| Compound | Symmetry | System | Theory | Remark | Result |
|---|---|---|---|---|---|
| Mg4NiAu2 | R-3m | - | r2SCAN meta-GGA | - | density of states within about 0.4 eV of the Fermi level 0.344 states/eV per atom |
| ZrSSe | P63mc | V_Se⁰, 24-atom cell, from the pure elements | DFT-LDA | doubtful: it includes the strain energy of another functional's geometry | defect formation energy 3.52 eV |
| Si2C | Cm | N_C (site 3 of 4), 8.33% N | GFN1-xTB (tight binding) | - | density of states within about 0.4 eV of the Fermi level 0.210 states/eV per atom |
| Mg2Ir3Zn3(010) slab | Amm2 | 5.9 Å film | r2SCAN meta-GGA | - | surface energy 1.66 J/m² |
| IrPTe | Pbca | - | TASK | - | calculated band gap 1.35 eV |
| Ta5Mo2(001) slab | C2/m | 21.5 Å film | HSE06 hybrid DFT | - | density of states within about 0.2 eV of the Fermi level 0.651 states/eV per atom |
| IrCu3 | P4/nmm | - | PET-OMat-S (machine-learned potential) | - | energy of formation 0.04 eV per atom |
| NiCu3(100) slab | I4/mmm | 5.3 Å film | r2SCAN meta-GGA | - | mean distance to the nearest neighbour 2.459 Å; distance between the film's outermost nuclei 3.622 Å; shortest distance between two atoms 2.438 Å |
| Ta3V3Rh2 | R32 | - | rev-vdW-DF2 | doubtful: the average over energy may be far from the value at the Fermi level itself, and can even change the other way | density of states within about 0.4 eV of the Fermi level 0.898 states/eV per atom |
| BaSrAl4S8 | C222 | - | DFT (PBEsol) | - | hole mass (harmonic mean over directions) 0.890 m_e; shear modulus (Hill average) 21.80 GPa; Young's modulus (Hill average) 54.97 GPa; highest zone-centre vibration of the computed cell 512.1 cm⁻¹; energy of mixing from BaAl2S4 and SrAl2S4 in the Cccm structure 1.787 meV/atom; Poisson's ratio (Hill average) 0.261 |
| Ca4YIn5 | P4/mmm | (110) surface, 5.4 Å film | r2SCAN meta-GGA | - | surface energy 0.76 J/m² |
| V2RhC | P63/mmc | - | HSE06 hybrid DFT | - | calculated band gap 0.00 eV |
| Nb5In2(100) slab | C2/m | 9.9 Å film | DFT (PBEsol) | - | work function 3.79 eV |
| Al2B2P3Sb(11-20) slab | R3m | 9.1 Å film | DFT (PBEsol) | - | surface energy 0.84 J/m² |
| WV3Se8 | - | Vac_V⁰ (site 3 of 3) in a sheet, 36-atom cell | PBEsol+DMFT | - | largest lasting moment of a d shell in the paramagnet 0.688 μB; largest instantaneous moment of a d shell 1.908 μB |
| ordered In0.4Al0.6As | Cm | - | HSE06 hybrid DFT | - | energy of formation -0.51 eV per atom |
| VNi3 | P63/mmc | - | MACE-MPA-0 (machine-learned potential) | - | shear modulus (Hill average) 103.8 GPa; Young's modulus (Hill average) 270.4 GPa; elastic constant C11 378.7 GPa; elastic constant C12 155.9 GPa; elastic constant C13 142.6 GPa; elastic constant C33 410.0 GPa |
| CdHgSTe | I212121 | - | r2SCAN meta-GGA | - | lattice constant a 6.244 Å; lattice constant b 6.254 Å; lattice constant c 12.41 Å |
| NbNi4P2(001) slab | P42/mnm | 5.3 Å film | r2SCAN meta-GGA | - | mean distance to the nearest neighbour 2.260 Å; distance between the film's outermost nuclei 3.681 Å; shortest distance between two atoms 2.181 Å |
| MgMn2P2O8F2 | P1 | V_Mn⁰ (site 2 of 2), 30-atom cell | DFT (PBEsol) | doubtful: the cell isn't fully relaxed | net spin moment of the cell 9 μB; largest spin moment on one atom 2.506 μB |
| CsAuSe3(001) slab | C2/c | 3.5 Å film | PET-MAD-S 1.6 (machine-learned potential) | - | surface energy 0.14 J/m² |
| FeSeS | P213 | (001) surface, 13.8 Å film | TASK | - | electron affinity 3.69 eV |
| Gd2CoAl4Ge2(101) slab | I4/mmm | 8.0 Å film | HSE12s | - | net moment 1.72 μB per atom |
| Mg3Cd3STe5 | P3m1 | Cd_i⁰, 48-atom cell | RS-DDH | - | calculated widest gap near the Fermi level 1.157 eV; calculated gap between filled and empty levels 1.157 eV |
| Nb2Co7 | C2/m | - | DFT (PBEsol) | - | shortest distance between two atoms 2.257 Å |
| Ti3Co2Ga3(10-10) slab | P-62m | 22.8 Å film | vdW-DF3-opt2 | doubtful: it includes the strain energy of another functional's geometry | surface energy 2.48 J/m² |
| Bi2Se3O10 | C2/c | Zn_Se (4-fold site), 1 in 6 | DFT (PBEsol) | - | lattice constant a 14.32 Å; lattice constant b 8.096 Å; lattice constant c 7.673 Å; mean distance from the doped site to its 4 nearest neighbours 1.939 Å; change in volume per atom -3.211 % |
| GeSb2Te4 | R3m | B_Sb (site 1 of 2), 1 in 8 | r2SCAN+rVV10 | - | lattice constant a 4.178 Å; lattice constant c 43.40 Å; mean distance from the doped site to its 6 nearest neighbours 2.868 Å; change in volume per atom -0.937 % |
| Ta2Ge(100) slab | Pnma | 10.2 Å film | HSE06 hybrid DFT | - | work function 3.61 eV |
| In5Ga3P4As4 | Cm | - | MACE-MPA-0+D3(BJ) (machine-learned potential) | - | bulk modulus 67 GPa |
| Pd2Au4In3 | - | (001)-cut slab, about 8 Å thick (on the ordered crystal's own axes), with Ga for the outermost In | HSE06 hybrid DFT | - | density of states within about 0.2 eV of the Fermi level 0.260 states/eV per atom |
| Sr2CuGe2 | C2/m | (010) surface, 8.7 Å film | DFT-LDA | doubtful: it includes the strain energy of another functional's geometry | surface energy 0.92 J/m² |